First-principles data

According to optPBE-vdW, a (110) slab of GaAsO$_4$ [#20] (slab thickness = 15.0 Å) has an E$_{vac}$ − E$_{CBM}$ of 5.40 eV.

According to vdW-DF-C09, a sheet of Zr$_2$Se$_3$Te [#12] (layer number N = 1) has an E$_{vac}$ − E$_{CBM}$ of 5.10 eV.

At the HSE12 level, a (001) slab of SnGeO$_4$ [#12] (slab thickness = 7.4 Å) shows an E$_{vac}$ − E$_{CBM}$ of 5.09 eV.

At the HLE17 level, the (11-20) surface of BeZnTe2 [P3m1] (8.2 Å film) shows an E$_{vac}$ − E$_{CBM}$ of 3.82 eV.

At the N12-SX level, the point defect S$_\text{O}$ (site 2 of 2) in a sheet of CoSb$_2$O$_3$Br$_2$ (1-in-12 replacement) (remark: not the ground state; doubtful) shows an E$_{vac}$ − E$_{CBM}$ of 3.26 eV.

At the PBEsol level, the (100) surface of GeO2 [C2/m] (13.7 Å film) shows an E$_{vac}$ − E$_{CBM}$ of 6.13 eV.

At the r2SCAN level, a (100) slab of MgSeO$_3$ [#62] (slab thickness = 8.8 Å) shows an E$_{vac}$ − E$_{CBM}$ of 3.13 eV.

At the r2SCAN level, a (010) film of Cs$_2$HOCl (thickness ≈ 9 Å, indices referred to the ordered cell, K substituted for the outermost Cs) shows an E$_{vac}$ − E$_{CBM}$ of 1.08 eV.

At the N12 level, a (001) slab of CuWO$_4$ [#14] (slab thickness = 5.3 Å) (remark: not the ground state) shows an E$_{vac}$ − E$_{CBM}$ of 6.76 eV.

According to PBEsol+D3(BJ), a (001) film of CuBiO$_3$ (thickness ≈ 13 Å, indices referred to the ordered cell, Sb substituted for the outermost Bi) has an E$_{vac}$ − E$_{CBM}$ of 5.71 eV.

At the HISS level, a (100) slab of K$_2$PtH$_4$ [#136] (slab thickness = 11.1 Å) shows an E$_{vac}$ − E$_{CBM}$ of 1.30 eV.

According to PBEsol, the (11-20) surface of CsMnInCl6 [P312] (13.1 Å film) has an E$_{vac}$ − E$_{CBM}$ of 4.22 eV.

According to PBEsol, a (001) slab of TiBi$_4$ [#15] (slab thickness = 6.8 Å) has an E$_{vac}$ − E$_{CBM}$ of 4.31 eV.

At the r²SCAN+D3(BJ) level, a sheet of AlPS$_4$ [#12] (2-layer-thick film) shows an E$_{vac}$ − E$_{CBM}$ of 4.00 eV.

According to PBEsol, the (100) surface of In2Ga3P4As [Imm2] (6.0 Å film) has an E$_{vac}$ − E$_{CBM}$ of 4.88 eV.

According to r²SCAN+D4, a sheet of Ga$_4$Se$_3$S [#26] (layer number N = 1) (remark: doubtful) has an E$_{vac}$ − E$_{CBM}$ of 3.64 eV.

At the r²SCAN+D3(BJ)-ATM level, a sheet of LiInI4O12 [P-1] (2 layers) shows an E$_{vac}$ − E$_{CBM}$ of 3.43 eV.

At the LDA level, a sheet of PtSSe [#164] (4-layer-thick film) shows an E$_{vac}$ − E$_{CBM}$ of 5.46 eV.

According to BLYP, the point defect V$_\text{Bi}^{0}$ (next to 3 I, 2 S and 1 Te) in a sheet of Bi$_2$STeI$_2$ (36 atoms per supercell) (remark: doubtful) has an E$_{vac}$ − E$_{CBM}$ of 4.98 eV.

According to r2SCAN, a (100) slab of CdTe [#136] (slab thickness = 11.9 Å) has an E$_{vac}$ − E$_{CBM}$ of 3.89 eV. Experiment gives CdTe (zinc blende, F-43m) an electron affinity of 4.28 eV (300 K).

According to LDA, a (001) slab of orthorhombic CaTiO$_3$ [#62] (slab thickness = 5.3 Å) has an E$_{vac}$ − E$_{CBM}$ of 3.39 eV.

At the HISS level, a (100) slab of TlHBr$_2$ [#140] (slab thickness = 11.0 Å) shows an E$_{vac}$ − E$_{CBM}$ of 3.08 eV.

At the optPBE-vdW level, a (010) slab of Pb$_3$SSe$_2$ [#11] (slab thickness = 8.5 Å) shows an E$_{vac}$ − E$_{CBM}$ of 3.68 eV.

At the LDA level, the (11-20) surface of RbGeVCl6 [P312] (13.0 Å film) shows an E$_{vac}$ − E$_{CBM}$ of 4.91 eV.